Computed values

r2SCAN gives Be<sub>5</sub>K<sub>2</sub>As<sub>4</sub> (Cmcm) an average electron effective mass of 0.47 m_e. HSE06 gives CuMn2O4 (I41/amd) an average electron effective mass of 1.80 m_e. r2SCAN predicts that Ba2Sn (Pnma) has an average electron effective mass of 0.30 m_e. r2SCAN gives magnesium tungsten oxide (MgWO<sub>4</sub>) (P2/c) an average electron effective mass of 2.30 m_e. r²SCAN+U gives MnOF (R-3m) an average electron effective mass of 0.89 m_e. r2SCAN predicts that Ca2InSbO6 (P21/c) has an average electron effective mass of 0.43 m_e. r²SCAN+U gives Co<sub>4</sub>Li<sub>3</sub>O<sub>8</sub> (R-3m) an average electron effective mass of 11.00 m_e. r2SCAN gives MoPuPaO<sub>6</sub> (P-31c) an average electron effective mass of 3.50 m_e.